Computed values

Formula	Space group	Case	Functional	Remark	Substitutional energy [eV]
YAgO2	#194	Hg substitutional on Ag, under +1.2% of biaxial strain in the (0001) plane (on the ordered crystal's own axes), 1 in 8	SevenNet-0 (machine-learned potential)	-	0.0
fluorite-type cobalt disilicide	#225	Cu substitutional on Co, 1 in 8	MACE-MPA-0 (machine-learned potential)	-	2.1
MgCd2Zn3O6	P3m1	Ag substituting for Cd (site 2 of 2), 1 in 6	PET-OMat-S (machine-learned potential)	-	2.5
Li3TlTe3	#221	Sn substitutional on Tl, 1 in 4	MACE-MPA-0 (machine-learned potential)	-	-0.6
PtPd2	P-3m1	Co substituting for Pt, 1 in 9	GGA-PBEsol	-	0.2
ordered Sn0.75Si0.25O2	#65	Cl substitutional on O (next to 1 Si and 2 Sn), 1 in 16	revPBE+D3(BJ)	doubtful: it includes the strain energy of another functional's geometry	3.8
ordered Hf0.4Zr0.6S2	-	P substitutional on S (site 2 of 5) in a sheet, 1 in 20	r2SCAN+D3(BJ)-ATM	doubtful: it includes the strain energy of another functional's geometry	3.2
GeSi5	#2	Sb substitutional on Ge, 1 in 4	GGA-PBE	-	0.9
wollastonite (calcium metasilicate)	#2	Ga substitutional on Si (site 2 of 3), 1 in 6	MACE-MPA-0 (machine-learned potential)	-	4.9
GaAl3In2N6	#156	Cd substitutional on Ga, 1 in 4	MACE-MPA-0 (machine-learned potential)	-	2.7
ScAgSn	P31m	In substituting for Sn (next to 6 Ag and 3 Sc), 1 in 9	DFT-LDA	doubtful: it includes the strain energy of another functional's geometry	0.2
Hf2CSn MAX phase	-	Ga substitutional on Sn, 1 in 8	GGA-PBEsol	-	0.0
NbWMoC3	#156	B substitutional on C (next to 3 Mo and 3 Nb), 1 in 12	rev-vdW-DF2	doubtful: it includes the strain energy of another functional's geometry	1.0
Ge2SiN4	Pm	Sb substituting for Ge (site 2 of 4), 1 in 8	GGA-PBEsol	doubtful	3.8
ordered Sn0.25Ge0.125Si0.625	#35	Ga substitutional on Si (site 3 of 3), 1 in 20	GGA-PBE	doubtful: it includes the strain energy of another functional's geometry	0.0
In2GaAlSb4	P-4m2	Mg substituting for Ga, 1 in 4	PBEsol+D3	doubtful: it includes the strain energy of another functional's geometry	0.2
TiSi (titanium monosilicide)	#65	Bi substitutional on Si, 1 in 16	PET-OMat-S (machine-learned potential)	-	2.1
gamma-MoC	P-6m2	Nb substituting for Mo, 1 in 18	MACE-MPA-0 (machine-learned potential)	-	-0.4
Mg4Zn3O7	#12	Cl substitutional on O (site 4 of 4), 1 in 21	PBE+D3	doubtful: it includes the strain energy of another functional's geometry	4.8
ZrCuSiAs	#129	Ta substitutional on Zr, 1 in 8	GGA-PBE	-	1.6
Al2GaBNP3	#38	O substitutional on N, 1 in 4	r²SCAN	doubtful: it includes the strain energy of another functional's geometry	-1.8
CdAl2S4 (cadmium thioaluminate)	#141	Bi substitutional on Cd, 1 in 4	PBE+D3(BJ)	doubtful: it includes the strain energy of another functional's geometry	2.8
RbMgBO3	#194	Zn substitutional on B, 1 in 6	PET-OMat-S (machine-learned potential)	-	4.3
WSeTe	-	P substituting for Se in a sheet, 1 in 12	r2SCAN+D3(BJ)-ATM	doubtful: it includes the strain energy of another functional's geometry	1.3
Zr2TiSnN4Cl4	#42	Hf substitutional on Zr, 1 in 6	r2SCAN+D3(BJ)	doubtful: it includes the strain energy of another functional's geometry	-0.1
ordered Ge0.5SiSn0.5C	#8	Sb substitutional on Si, 1 in 10	MACE-MPA-0 (machine-learned potential)	-	2.2
ordered Ge1.5Si1.5N4	#9	In substitutional on Ge (site 3 of 3), 1 in 6	r²SCAN	doubtful: it includes the strain energy of another functional's geometry	3.0
TaNb2CN2	#5	B substitutional on C, under +2.4% of biaxial strain in the (100) plane (on the ordered crystal's own axes), 1 in 4	GGA-PBEsol	doubtful: it includes the strain energy of another functional's geometry	1.2
Cr3Si-type trimolybdenum silicide	-	Ga substitutional on Si, 1 in 8	GGA-PBE	-	0.6
HfNbN2	#156	Ta substitutional on Hf, 1 in 9	GGA-PBE	doubtful: it includes the strain energy of another functional's geometry	1.2
GaAs	P3m1	Fe substituting for Ga, 1 in 18	r2SCAN+rVV10	doubtful: it includes the strain energy of another functional's geometry	1.7
Mg2PdAg	P4/mmm	Pb substituting for Ag, 1 in 8	vdW-DF2	doubtful: it includes the strain energy of another functional's geometry	0.9